the H₂* + Cl* → HCl* + H* step on Ni/Si-terminated NiSi(111) bearing a Cl precoverage of 6.9 atoms per nm² (surface cell area 1.16 nm²) was studied in RPBE//rev-vdW-DF2 (remark: not checked against measurements; the layer rearranges into a higher form than its reference, and a lower one may exist), where its reaction energy (each species adsorbed separately) equals 0.43 eV.
Au_{Si} in 3C-silicon carbide in F4̄3m, No. 216 (3C polytype, charge 0, spin 3/2, about Td symmetry, nucleus: Si with 4 C at 1.88 to 1.89 Å, 5.34 Å from the atom with the most spin, mean of 12 alike) was studied in DFT-HSE06 (remark: the isotropic part lacks core polarization), where its principal ²⁹Si hyperfine value (smallest in size) equals 0.42 MHz, its principal ²⁹Si hyperfine value (middle in size) equals 0.77 MHz and its principal ²⁹Si hyperfine value (largest in size) equals 0.81 MHz.
Within RPBE//r2SCAN+rVV10, a rearranged form of fluorinated α-Al2O3(1-102), with terminal F and bridging F, after replacing 2.5 O per nm² by 2 F each (1.22 nm² surface cell) (remark: a rebuilt layer, which a real surface needn't reach) is found to have a shift of the vacuum level from the unmodified surface (against the potential deep in the slab) of 0.84 eV.
Within DFT-r2SCAN, one B atom captured by the V monovacancy in vanadium aluminum carbide in P6₃/mmc, No. 194 (B adjacent to 3 C) is found to have a shortest B-C distance of 1.61 Å and a distance of B from the nearest ideal V site (a vacated one) of 0.85 Å.
Within PBEsol on HSE06 geometries, the (Y_{Al} + Sc_{Al}) complex in aluminum nitride (charge -1, spin 1/2, about C1 symmetry, nucleus: Y with 5 N at 2.15 to 3.00 Å, part of the defect, 3.05 Å from the atom with the most spin) is found to have a net spin on the atom (in its Voronoi cell) of 0.184 electrons.
Ir_{Zr} in monoclinic zirconium dioxide in P2₁/c, No. 14 (net spin moment: 3 μB for charge +2, 2 μB for charge +1) was studied in HISS (remark: the spin is unsure; this method missed its lab check), where its transition level above valence band (+2/+1) equals 1.33 eV and its transition level below conduction band (+2/+1) equals 4.81 eV.
Within DFT-PBEsol, interstitial gold diffusion in tetragonal germania (path: the lowest for long-range travel along one line, charge +1) (remark: not checked against measurements) is found to have a lowest principal value of the saddle's elastic dipole less the ground state's orientation average (positive if it expands the crystal) of -10.2 eV, a middle principal value of the saddle's elastic dipole less the ground state's orientation average (positive if it expands the crystal) of -2.8 eV and a highest principal value of the saddle's elastic dipole less the ground state's orientation average (positive if it expands the crystal) of 0.9 eV.
Within binary-encounter-Bethe (BEB) theory on Hartree-Fock orbitals with an ωB97M-V threshold, gaseous BF (name: boron monofluoride) (remark: this method missed its lab check) is found to have a peak total electron-impact ionization cross section of 2.71 Å².
gaseous Co(acac)(C4H6) (name: (acetylacetonato)(butadiene)cobalt) was studied in B2GP-PLYP-D3(BJ)//ωB97X-D3(BJ) (remark: not checked against measurements; a ground state's spin is unsure), where its adiabatic ionization energy equals 6.27 eV, its adiabatic electron affinity equals 0.63 eV and its anion vertical detachment energy equals 1.59 eV.
Within transition-state theory on r2SCAN+rVV10, a single Ta adatom on 3% biaxially tensile-strained Ru(0001) (remark: not checked against measurements) is found to have a rate per path of hopping in the easiest direction (25 °C) of 3400 s⁻¹, a rate per path of hopping in the easiest direction (100 °C) of 200000 s⁻¹, a rate per path of hopping in the easiest direction (250 °C) of 2e+07 s⁻¹ and a rate per path of hopping in the easiest direction (400 °C) of 2.6e+08 s⁻¹.
an additional Cl atom in a-W₂N (over-barrier hopping only, averaged over simulation cells) was studied in PBEsol + harmonic transition-state theory on rescaled r2SCAN geometries and vibrations (remark: not checked against measurements; the glass itself settled at a site, which makes this unsure; a cell of the glass isn't fully settled; the settled glass's own saddles weren't calculated, which makes the barrier unsure; a most stable site has a host atom moved to another place, and a lower one may have been missed; an unconverged hop may be higher; the glass itself settled at a saddle, which makes this unsure; leaves out a cell with no converged saddle; for H in metallic glasses such barriers are mostly above the measured ones; a learned potential made the glass; may be off by several orders of magnitude), where its log10 of the diffusivity in m²/s (25 °C) equals -70.2, its log10 of the diffusivity in m²/s (100 °C) equals -57.5 and its log10 of the diffusivity in m²/s (400 °C) equals -35.0.
Within r2SCAN+rVV10, the band of the bend of SiH bonded to Ge and two Si (2 modes per cell) at the reacting site after the step Ge2H6(g) → Ge2H5* + H* (at the two atoms of one dimer (bare Si and bare Ge)) on silicon (001) (clean, 2x1 reconstruction) (cell area 2.4 nm²) (remark: the product may have lower forms) is found to have a harmonic wavenumber of the band's lowest mode of 603 cm-1 and a harmonic wavenumber of the band's highest mode of 625 cm-1.
Within DFT-r2SCAN, near-interface Si dangling bond (back bonds: 2 N, 1 O) in Si₄O₅N₂ on Si(001) (1.9 Å into the amorphous Si4O5N2 from interface 1, total charge 0, reaction: Si• + H2S → Si-SH + H) (remark: one path at one site in one model; only H's modes are counted; not checked against measurements) is found to have a zero-point correction to the forward barrier (with hydrogen) of -0.183 eV, a zero-point correction to the forward barrier (with deuterium) of -0.129 eV, a zero-point correction to the reverse barrier (with hydrogen) of -0.004 eV, a zero-point correction to the reverse barrier (with deuterium) of -0.003 eV, a zero-point correction to the reaction energy (with hydrogen) of -0.179 eV and a zero-point correction to the reaction energy (with deuterium) of -0.126 eV.
transition state 1 of the AlCl₂(H₂O)-SbH₂ + OH⁻ reaction in water (Al–Sb scission, cluster model of AlSb) (3 further explicit waters, etchant at 1 mol/L, hydrolysis; at this point: Al-Sb breaks) was studied in ωB97M-V/SMD//B3LYP-D4, where its Al-Sb Wiberg bond order (bond to the leaving group) equals 0.28, its intrinsic atomic orbital charge on the central Al equals 1.14 e and its intrinsic atomic orbital charge on the leaving Sb equals -0.49 e.
Within DD-r2SCAN, the (W_{Hf} + Ca_{Hf}) complex in monoclinic hafnia (charge-state-specific ground-state geometry) (remark: the supercell may bias an open shell's anisotropy; not checked against measurements) is found to have a slope of the formation energy with tensile biaxial strain in the (001) plane (charge -2, Fermi level at the valence band top) of -160 meV/% and a slope of the formation energy with tensile strain under uniaxial stress along [100] (charge -2, Fermi level at the valence band top) of -132 meV/%.
Within LC-ωPBE-D3(BJ)/SMD//B3LYP-D4, the aqueous cleavage of the Si-Ge bond of SiH2(GeH3)-GeH3 (a cluster model of SiGe) by HF2⁻ (no further explicit waters, etchant at 1 mol/L, associative path) (remark: this method missed its lab check; with so few waters the separated reactants lie too high, so the etchant seems too reactive) is found to have a Gibbs energy of the reactant complex relative to the separated reactants (25 °C) of 26.8 kJ/mol, a Gibbs energy of the first transition state relative to the separated reactants (Si-F forms, 25 °C) of 82.4 kJ/mol, a Gibbs energy of the first intermediate relative to the separated reactants (adduct, 25 °C) of 66.9 kJ/mol, a Gibbs energy of the second transition state relative to the separated reactants (Si-Ge breaks, 25 °C) of 86.7 kJ/mol, a Gibbs energy of the second intermediate relative to the separated reactants (with the bond broken and a new group on the center, 25 °C) of 77.1 kJ/mol and a Gibbs energy of the third transition state relative to the separated reactants (H transfer, 25 °C) of 73.3 kJ/mol.
Within r2SCAN+rVV10, one Ar atom on free-standing graphene with a divacancy whose 4 rim atoms each carry one H (at the transition state for passing through) is found to have a widening of the opening (mean in-plane move of the nearest H atoms away from the guest) of 0.35 Å, a largest displacement of an atom of the sheet of 0.94 Å, a deformation energy of the sheet of 3.36 eV and a net spin moment of 0.00 μB.
Within r2SCAN+rVV10, a free-standing (110) film of 6 cation layers cut from rutile (P42/mnm) TiO2 (2×1 cell, bare, doped with 1 Ce for Ti per 38 Å² cell, dopants in the second cation layer) (remark: this method missed its lab check) is found to have a segregation energy from the film's middle (negative if favorable) of -0.089 eV per Ce.
The (Ti_{Hf} + Al_{Zr}) complex in HZO in Pc, No. 7 (polar orthorhombic phase, Hf and Zr in alternate (001) planes, charge 0, spin 1/2, about C1 symmetry, nucleus: Zr with 7 O at 2.03 to 2.46 Å, 2.46 Å from the atom with the most spin) was studied in DD-PBE0 on HSE06 geometries (remark: a lower, rearranged state exists; the isotropic part is numerically unsure by about 3 MHz; the isotropic part lacks core polarization), where its isotropic ⁹¹Zr hyperfine coupling a equals 5.33 MHz.
Within DFT-r2SCAN, interstitial Ag in amorphous InGaZnO₄ (net charge +2, Fermi energy at midgap, cell average over ground-state sites) (remark: not checked against measurements; a learned potential made the glass) is found to have a solution energy (against bulk Ag) of 0.55 eV and a solution energy (against a free Ag atom) of -2.32 eV.
H_{N} in β-silicon nitride (H_N on the 2c site (3-fold axis), q = -2, relaxed to H_i beside V_N, phonon–carrier scattering neglected, 1e20 cm^-3) was studied in HSE06 (partly with r2SCAN force constants) + T-matrix and Boltzmann transport (remark: the same calculation in r2SCAN missed its lab check on dopants that give free carriers; this method makes the pure crystal's conductivity far too high; rough, as an atom is too loosely held to be harmonic), where its mean phonon-defect scattering rate from the mass change alone (2 THz) equals 0.026 ns⁻¹, its mean phonon-defect scattering rate from the mass change alone (3 THz) equals 0.17 ns⁻¹, its mean phonon-defect scattering rate from the mass change alone (4 THz) equals 0.33 ns⁻¹, its mean phonon-defect scattering rate from the mass change alone (6 THz) equals 2.1 ns⁻¹, its mean phonon-defect scattering rate from the mass change alone (8 THz) equals 9.4 ns⁻¹ and its mean phonon-defect scattering rate from the mass change alone (12 THz) equals 16 ns⁻¹.
The reaction Ga-O + HCl → Ga-Cl + H-O of one molecule with one Ga-O bond in amorphous InGaZnO₄ network (at one typical 1.84 Å bond of the attacked GaO4 unit, leaving O shared by 2 Ga and 1 Zn, its other bonds at 115° and 122° to this one) was studied in PBE0-D3(BJ) on r2SCAN+rVV10 geometries (remark: a learned potential made the glass; the molecule falls apart with no barrier; the attacked bond doesn't fully break), where its theoretical gap of the cell at Γ (in the product) equals 3.38 eV.
Be_{Hf} in hafnium in P6₃/mmc, No. 194 was studied in optB86b-vdW on r2SCAN geometries (remark: not checked against measurements), where its solution energy (against bulk Be) equals 0.85 eV.
Within r2SCAN molecular dynamics, the recoil ejection of MoF from the surface of clean Mo(110) surface after addition of 3.6 F/nm² (kick along the outward normal to the group MoF as a whole with ligands that it shared with its neighbours, which has 10 Mo-Mo and 2 F-Mo bonds to the surface and whose Mo lies 1.43 Å below the highest atom, 0.84 nm² cell at 0 K) (remark: this method missed its lab check on differences between elements' cohesive energies; the threshold for a recoil of one of its atoms alone could be quite different) is found to have a threshold recoil energy of 8.86 eV and a ratio of the threshold recoil energy to the frozen-atom removal energy of 1.00.